First-principles data

At the r2SCAN level, rhombohedral Sb (-1% uniaxial strain along [1-100]) shows a directionally averaged bare plasma frequency of 2.332 eV and a mean ρ_0 × λ over crystal directions of 89.58 10⁻¹⁶ Ω m².